monoclinic ZrO2, nearest-neighbor Y_Zr–Cl_O pair, charge -1, spin 1/2, on the O site with 3 Zr at a mean 2.09 Å, about C1 symmetry, nucleus: Zr with 7 O at 2.06 to 2.29 Å, 5.56 Å from the atom with the most spin by DD-PBE0 on HSE06 geometries (remark: hardly checked against measurements for such a metal; much of the isotropic part may be the PAW potential's error; the isotropic part is numerically unsure by about 3 MHz; the orbital term is left out, and may be large; the isotropic part lacks core polarization) => isotropic component of the ⁹¹Zr hyperfine tensor -5.30 MHz
HfZrO4 (Pc), S_O defect, polar orthorhombic phase, Hf and Zr in alternate (001) planes, charge +3, spin 1/2, on the O site with 2 Hf and 1 Zr at a mean 2.11 Å, about C1 symmetry, nucleus: Zr with 7 O at 1.97 to 2.37 Å, 4.38 Å from the atom with the most spin by DD-PBE0 on HSE06 geometries (remark: this charge is never the stable one; the isotropic part is numerically unsure by about 3 MHz; the isotropic part lacks core polarization) => isotropic component of the ⁹¹Zr hyperfine tensor -4.18 MHz